First-principles data

- Cu3Nb2O8 in P-1, F substituting for O (site 4 of 4), 1 in 16: DFT-r2SCAN (remark: not the ground state) total magnetic moment per cell 5 μB, highest spin moment of any atom 0.667 μB
- Ta2Mo5 in R-3m, (10-11) surface, 3.8 Å film: DFT-HSE06 work function φ 4.13 eV